Simulation summary

PBEsol run on LaCoSbS (space group R-3m, rhombohedral) finished: electronic DOS in a window of about ±0.2 eV centered on the Fermi energy = 0.705 states/eV per atom
SCAN run on Mg3Lu4Al (space group P4/mmm, tetragonal) finished: electronic DOS in a window of about ±0.2 eV centered on the Fermi energy = 0.764 states/eV per atom
HSE06 run on Cu2CrS4 (space group I-42m) finished: theoretical electronic band gap = 1.18 eV
PBEsol+D3 run on Cd7HgS7Se (space group R3m, rhombohedral) finished: theoretical direct band gap = 0.290 eV
HSE06 run on CoNi (space group Pnma, orthorhombic) (remark: doubtful: the cell isn't fully relaxed) finished: magnetization M = 1.39 Bohr magnetons per atom; vs experiment: CoNi (Fm-3m): saturation moment per atom = 1.2 μB (extrapolated to 0 K and infinite field, magnetic induction)
OFR2 run on Zn3CrO6 (space group R3) finished: m_h* (harmonic average over directions) = 0.801 m0, median ħω of optical transitions = 2.310 eV
WC run on InBi (space group P63/mmc) (remark: doubtful: it includes the strain energy of another functional's geometry) finished: E_form = 0.07 eV per atom
PET-OMAD-S (machine-learned potential) run on Ti4P5 (space group I4/m, tetragonal) finished: elastic stiffness coefficient c44 = 35.07 GPa, polycrystalline Poisson's ratio ν (Hill average) = 0.228, polycrystalline longitudinal elastic wave velocity v_l = 6.277 km/s, transverse elastic wave velocity in the polycrystal = 3.725 km/s, Debye characteristic temperature from elastic data = 490.5 K
LAK run on TiTaO4 (space group I-4m2, tetragonal) finished: magnetization M = 0.14 Bohr magnetons per atom
HSE06 run on NaCuCdS2 (space group P3m1, trigonal), 3 GPa finished: relative volume change = -5.655 %
r2SCAN run on Ir3Co4Rh (space group P4mm, tetragonal), 3 GPa finished: magnetization M = 1.13 Bohr magnetons per atom
MACE-MPA-0 (machine-learned potential) run on RuNi5 (space group Amm2, orthorhombic), biaxial ε_∥ = +2.4%, (010) plane finished: average volume per atom = 11.8 Å³ per atom
WC run on K2NiPbO4 (space group P2/m, monoclinic), FM ordering finished: magnetization M = 0.25 Bohr magnetons per atom
PBEsol run on In6GaAs6Sb (space group R3m) (remark: doubtful: it includes the strain energy of another functional's geometry) finished: E_form = -0.19 eV per atom
MS0 run on RbKCu2F6 (space group I422), at 4 GPa finished: electronic DOS in a window of about ±0.2 eV centered on the Fermi energy = 0.335 states/eV per atom, largest local magnetic moment (spin contribution) = 0.000 μB
PBEsol run on LaAu2CuGa2 (space group P-3m1) finished: mass density = 10.60 g/cm³, average nearest-neighbor distance = 2.707 Å, cell length a = 4.397 Å, length of lattice vector c = 6.887 Å, average distance from the Cu site to its 12 nearest neighbors = 2.877 Å
r2SCAN+rVV10 run on TiNi7 (space group P-6m2, hexagonal) finished: theoretical electronic band gap = 0.00 eV
PET-MAD-S 1.6 (machine-learned potential) run on Sc2Ti2Ir3 (space group R-3m, rhombohedral) (remark: without LO-TO splitting) finished: highest optical phonon frequency at Γ = 280 cm^-1
rev-vdW-DF2 run on In3GaSe3S (space group R3m, rhombohedral), under +2.4% shear between [11-20] and [0001] finished: strain energy = 0.482 meV atom⁻¹, τ = 0.227 GPa
PET-OMAD-S (machine-learned potential) run on NaLiInSbS4 (space group P2/m, monoclinic) finished: average volume per atom = 20.3 Å³ per atom
LDA run on CsCl-type NiHf finished: electronic DOS in a window of about ±0.2 eV centered on the Fermi energy = 0.877 states/eV per atom, ⟨v_F⟩ = 5.028 10⁵ m/s, Hill-averaged shear modulus G_H = 42.25 GPa, VRH-averaged elastic modulus E = 117.4 GPa, elastic stiffness coefficient c11 = 225.0 GPa, elastic stiffness coefficient c12 = 152.8 GPa
HSE06 run on YSc2AlN4 (space group Cm) finished: theoretical direct band gap = 2.433 eV
r2SCAN run on Ru6PtNi2 (space group P-3m1, trigonal) finished: average volume per atom = 13.2 Å³ per atom
r2SCAN+rVV10 run on scandium(III) selenide (space group Pnma, orthorhombic) finished: average volume per atom = 21.1 Å³ per atom
DD-r2SCANH run on AsOF (space group Pnma) finished: theoretical direct band gap = 6.699 eV
MACE-MPA-0 (machine-learned potential) run on YTaN2O (space group Pmc21, orthorhombic), 10 GPa finished: average volume per atom = 12.2 Å³ per atom
DD-RSH-CAM run on C6N4 (space group P21/c) finished: theoretical electronic band gap = 4.49 eV
r2SCAN+D3(BJ)-ATM run on C3H9BrSn (space group P21/m, monoclinic) finished: conduction-band effective mass = 0.57 m0
r2SCAN+D4 run on GaAl2C (space group P63/mmc, hexagonal) finished: electronic DOS in a window of about ±0.2 eV centered on the Fermi energy = 0.179 states/eV per atom
rev-vdW-DF2 run on TaW3SSe7 (space group P3m1, trigonal) finished: average volume per atom = 20.6 Å³ per atom
r2SCAN run on OsTlBr6 (space group R-3m, rhombohedral), +1.5% strain applied along the [11-20] axis finished: m_h* (harmonic average over directions) = 1.437 m0, largest local magnetic moment (spin contribution) = 1.990 μB
r2SCAN run on Ni2RhAl4 (space group R-3m) finished: E_form = -0.78 eV per atom